Calculated properties

trigonal Ni<sub>2</sub>Al<sub>3</sub> (P-3m1, no. 164)
functional: PBEsol + defect scattering theory
remark: not checked against measurements
residual resistivity per at.% excess Ni (dilute limit, Ni interstitials as the compensating defect): 13.5 μΩ cm
ρ<sub>0</sub> per at.% excess Al (dilute limit, Al_Ni antisites): 6.49 μΩ cm

cubic nickel monoaluminide (Pm-3m, no. 221)
functional: RPBE + defect scattering theory
remark: not checked against measurements
ρ<sub>0</sub> per at.% excess Ni (dilute limit, Ni_Al antisites): 3.66 μΩ cm
vacancy resistivity per at.% of Al in excess of stoichiometry, dilute limit, for vacant Ni sites: 7.78 μΩ cm

cubic nickel disilicide (Fm-3m, no. 225)
functional: RPBE + defect scattering theory
remark: not checked against measurements; this defect holds the excess only above a site fraction of about 1e-04 at 400 °C; the real crystal may never be dilute in its defects
ρ<sub>0</sub> per at.% excess Ni (dilute limit, Ni_Si antisites): 11.2 μΩ cm

orthorhombic nickel monosilicide (Pnma, no. 62)
functional: PBEsol + defect scattering theory
remark: not checked against measurements; this defect holds the excess only above a site fraction of about 2e-08 at 400 °C
ρ<sub>0</sub> per at.% excess Ni (dilute limit, Ni_Si antisites): 9.96 μΩ cm

orthorhombic dinickel silicide (Pnma, no. 62)
functional: RPBE + defect scattering theory
remark: not checked against measurements
ρ<sub>0</sub> per at.% excess Ni (dilute limit, Ni_Si antisites): 18.8 μΩ cm
vacancy resistivity per at.% of Si in excess of stoichiometry, dilute limit, for vacant 4c Ni Wyckoff sites with closest neighbor Si at 2.29 Å: 29.6 μΩ cm